crystal & symmetry & functional & incompressibility [GPa] \\
\hline
Pd3Te & I-4 & r²SCAN & 135 \\
PtSi & P63/mmc & r²SCAN & 198 \\
AlTaMoO6 & #14 & r2SCAN+rVV10 & 231 \\
TaPd6Cu2 & #162 & r²SCAN & 180 \\
BaZrAs2 & R-3m & r²SCAN & 68 \\
Ti2RuAl & #51 & PBEsol & 167 \\
ScInO3 & #73 & r²SCAN & 174 \\
LuZrCo2Si2 & #11 & PBEsol & 159 \\
zinc tantalate & #162 & r²SCAN & 175 \\
YSc4O6 & #63 & r²SCAN & 177 \\
Mn3In3TiSbO12 & #146 & r2SCAN+U & 175 \\
RaHfS3 & Pnma & r2SCAN+rVV10 & 57 \\